First-principles data

r2SCAN gives triclinic CuCd2(PO4)2 (P-1, triclinic) (at 600 K) a phononic part of the thermal conductivity of 2.0 W/(m K), an isotopically pure κph of 2.0 W/(m K), a lattice contribution to the thermal conductivity with 100 nm grains of 1.7 W/(m K), a lattice component of thermal diffusivity of 0.69 mm²/s, a CV of 2.88 MJ/(m³ K) and an anharmonic phonon linewidth as a percentage of phonon frequency (weighted by heat capacity) of 5.2.
r²SCAN+U+rVV10 and HSE06 gives monoclinic MnRe2O8 (C2/m, monoclinic) a vibrational frequency with the highest IR intensity of 925 cm-1, an infrared intensity IIR of the strongest IR-active phonon of 1603 km/mol, a total infrared absorption intensity of 4870 km/mol and a highest LO frequency of the IR-active modes of 1019 cm-1.
r2SCAN gives Hf2FePtSb2 (I-42d) (at 600 K) an a-axis phonon thermal conductivity κph of 4.9 W/(m K), a lattice thermal conductivity κl in the b direction of 4.9 W/(m K) and a κ_lat (c axis) of 4.5 W/(m K).
r2SCAN gives orthorhombic SrP8N14 (Cmcm, orthorhombic) an average on-site harmonic force constant for strontium of 81 N/m, an average on-site harmonic force constant for phosphorus of 802 N/m and an average on-site harmonic force constant for nitrogen of 487 N/m.
r²SCAN+U predicts that orthorhombic YCoO3 (at 300 K) has a median phonon mean free path for heat conduction of 66 nm, a median group velocity of heat-carrying phonons of 3.9 km/s and a thermal-conductivity-weighted median phonon lifetime of 13 ps.
r²SCAN+rVV10 and r²SCAN predicts that orthorhombic PtSe2 (Pbca, orthorhombic) has a vibrational frequency with the highest IR intensity of 209 cm-1, an infrared intensity IIR of the strongest IR-active phonon of 20.1 km/mol, a total infrared absorption intensity of 69.1 km/mol and a highest LO frequency of the IR-active modes of 246 cm-1.
r2SCAN gives TmAl3 (Pm-3m) a scattering efficiency of the strongest Raman-active phonon of 0 ×10⁻⁹ per cm per sr and a Raman scattering efficiency dS/dΩ summed over all modes of 0 ×10⁻⁹ per cm per sr.
r²SCAN+SOC predicts that hole-type charge carriers in tetragonal YIn(PO4)2 (I-4m2, tetragonal) has a Seebeck coefficient at 900 K and a carrier concentration of 1e+18 cm⁻³ of 848 uV/K, a Seebeck coefficient at 900 K and a carrier concentration of 1e+19 cm⁻³ of 649 uV/K, a Seebeck coefficient at 900 K and a carrier concentration of 1e+20 cm⁻³ of 452 uV/K and a Seebeck coefficient at 900 K and a carrier concentration of 1e+21 cm⁻³ of 260 uV/K.
HSE06+SOC predicts that hole-type charge carriers in monoclinic C6H3Li2N3O7 (P21, monoclinic) (remark: The holes are so heavy that they may hop rather than move in bands, which the calculation assumes) has a Seebeck coefficient at 300 K and a carrier concentration of 1e+18 cm⁻³ of 722 uV/K, a Seebeck coefficient at 300 K and a carrier concentration of 1e+19 cm⁻³ of 524 uV/K, a Seebeck coefficient at 300 K and a carrier concentration of 1e+20 cm⁻³ of 327 uV/K and a Seebeck coefficient at 300 K and a carrier concentration of 1e+21 cm⁻³ of 135 uV/K.
r²SCAN+rVV10 gives rhombohedral BiInSe2 (R3m, rhombohedral) a V/N of 29.2 Å³/atom.
r²SCAN+rVV10 predicts that monoclinic Sr2Bi2O2Te3 (C2/m, monoclinic) has a hull distance of 0.0 meV atom⁻¹, a cohesive energy Ec of 4.02 eV per atom, a crystal density of 6.67 g/cc and a formation enthalpy with spin-orbit coupling of -1.487 eV per atom.
r²SCAN+rVV10 predicts that monoclinic PdGeO4 (C2/m, monoclinic) (at 600 K) has an a-axis phonon thermal conductivity κph of 3.2 W/(m K), a lattice thermal conductivity κl in the b direction of 37 W/(m K) and a κ_lat (c axis) of 39 W/(m K).
r²SCAN+U gives double perovskite La2NiPtO6 an rms vibrational amplitude of La in the a direction at 298 K of 0.074 Å, a La rms displacement from equilibrium along b, ⟨u_b²⟩^(1/2), at 298 K of 0.075 Å, a r.m.s. amplitude of thermal vibration of La along the c-axis at T = 298 K of 0.072 Å, an rms vibrational amplitude of Ni in the a direction at 298 K of 0.068 Å, a Ni rms displacement from equilibrium along b, ⟨u_b²⟩^(1/2), at 298 K of 0.068 Å and a r.m.s. amplitude of thermal vibration of Ni along the c-axis at T = 298 K of 0.065 Å.
r2SCAN gives orthorhombic SrZnF4 (Cmc21, orthorhombic) (remark: without LO-TO splitting) a highest phonon wavenumber at q = 0 (without LO–TO splitting) of 482 cm-1.
r²SCAN+U predicts that monoclinic BaMn(PO4)F2 (P21/c, monoclinic) has an rms vibrational amplitude of Ba in the a direction at 298 K of 0.105 Å, a Ba rms displacement from equilibrium along b, ⟨u_b²⟩^(1/2), at 298 K of 0.092 Å, a r.m.s. amplitude of thermal vibration of Ba along the c-axis at T = 298 K of 0.086 Å, an rms vibrational amplitude of Mn in the a direction at 298 K of 0.079 Å, a Mn rms displacement from equilibrium along b, ⟨u_b²⟩^(1/2), at 298 K of 0.079 Å and a r.m.s. amplitude of thermal vibration of Mn along the c-axis at T = 298 K of 0.073 Å.
HSE06+SOC gives trigonal Bi2Te3 (P-3m1, trigonal) an intrinsic thermopower at 300 K with a scattering rate proportional to the density of states of -216 uV/K, an intrinsic thermopower at 600 K with a scattering rate proportional to the density of states of -152 uV/K and an intrinsic thermopower at 900 K with a scattering rate proportional to the density of states of -123 uV/K.
r2SCAN gives orthorhombic ordered Ta0.5Nb0.5Pt (Cmmm, orthorhombic) a ħω_p of 6.5 eV, an rms Fermi velocity of 0.70 ×10⁶ m/s, a total DOS at the Fermi level (both spins) of 0.53 per eV per atom, an Eliashberg coupling constant λ of 0.33, a λtr of 0.38 and a phonon energy ħω where cumulative λtr(ω) reaches λtr/2 of 17 meV.
r2SCAN gives Ag2Sc2HfS6 (P-31m) (remark: without LO-TO splitting) a highest phonon wavenumber at q = 0 (without LO–TO splitting) of 340 cm-1.
HSE06+SOC gives monoclinic Pd3Bi2S2 (C2/m, monoclinic) an undoped Seebeck coefficient along the third-best conducting direction at 300 K of -4 uV/K, an undoped Seebeck coefficient along the third-best conducting direction at 600 K of -7 uV/K and an undoped Seebeck coefficient along the third-best conducting direction at 900 K of -7 uV/K.
r2SCAN gives tetragonal NiCu2Zn (P4/mmm, tetragonal) a maximum phonon frequency of 268 cm-1, a mean vibrational frequency of 178 cm-1, a Debye temperature θD from the average phonon frequency of 341 K, a largest phonon band gap of 0 cm-1, a zero-point energy of 33.1 meV atom⁻¹ and a cv at 298 K of 0.372 J/(g K).
r²SCAN+SOC predicts that orthorhombic SrCa2Te3 (Immm, orthorhombic) has an intrinsic thermopower at 900 K with a scattering rate proportional to the density of states of -79 uV/K.
r2SCAN predicts that rhombohedral Zn2Sc2O5 (R3m, rhombohedral) has a phonon free energy at 50 K of 63 meV atom⁻¹, a phonon free energy at 100 K of 61 meV atom⁻¹, a phonon free energy at 200 K of 52 meV atom⁻¹, a phonon free energy at 298 K of 35 meV atom⁻¹, a phonon free energy at 600 K of -53 meV atom⁻¹ and a phonon free energy at 1000 K of -226 meV atom⁻¹.
r2SCAN gives SrCaAs2O7 (P-1) a Fröhlich α (electrons) of 2.94, an electron-polaron binding energy Eb of 143 meV, an electron effective mass including polaronic renormalisation of 0.90 m_0, a hole–LO-phonon Fröhlich coupling αh of 15.8 and an effective LO phonon energy ħω_LO of 47 meV.
HSE06 predicts that monoclinic Ba3Si4P6 (P21/m, monoclinic) has an ε_inf of 8.19, a refractive index of 2.86, a Δn of 0.182, a normal-incidence reflectance below the band gap of 0.232 and an electronic polarizability of 53.3 Å³ per formula unit.